Calculated properties

crystal	space group	method	remark	result
Mn3As4	C2/m	r²SCAN	-	max. atomic moment 3.34 Bohr magnetons; μ0M 0.85 T; modulus of the electron spin polarization P(EF) 55 %; E(lowest non-FM order) − E(FM) 29 meV per magnetic atom
CrCuO₄	P1̄, #2	r²SCAN+U+rVV10	-	max. atomic moment 0.72 Bohr magnetons; μ0M 0.00 T; E(lowest non-FM order) − E(FM) -6 meV per magnetic atom
TcBi₃₀PbSe₄₀S₈	P1, #1	r²SCAN+rVV10	the magnetic order is undecided	max. atomic moment 1.96 Bohr magnetons; μ0M 0.01 T; E(lowest non-FM order) − E(FM) 0.0 meV per magnetic atom
Mn₇CuSi₁₆O₄₀	P1, #1	r²SCAN+U	-	max. atomic moment 4.18 Bohr magnetons; μ0M 0.07 T; E(lowest non-FM order) − E(FM) -5 meV per magnetic atom
PtFeSi	Pnma, #62	r²SCAN	-	max. atomic moment 2.64 Bohr magnetons; μ0M 0.00 T; modulus of the electron spin polarization P(EF) 0.00 %; E(lowest non-FM order) − E(FM) -17 meV per magnetic atom
Re₂W₉N₁₈	P6̄2m, #189	r²SCAN	the magnetic order is undecided	max. atomic moment 0.50 Bohr magnetons; μ0M 0.07 T; modulus of the electron spin polarization P(EF) 64 %; E(lowest non-FM order) − E(FM) 0.0 meV per magnetic atom
In₃Au₈Pd₁₂Mn	P3m1, #156	r²SCAN	the magnetic order is undecided	max. atomic moment 4.27 Bohr magnetons; μ0M 0.14 T; modulus of the electron spin polarization P(EF) 5 %; E(lowest non-FM order) − E(FM) 3 meV per magnetic atom
Fe2CoRhPd	I4mm	r²SCAN	-	max. atomic moment 3.24 Bohr magnetons; μ0M 1.68 T; modulus of the electron spin polarization P(EF) 54 %; E(lowest non-FM order) − E(FM) 7 meV per magnetic atom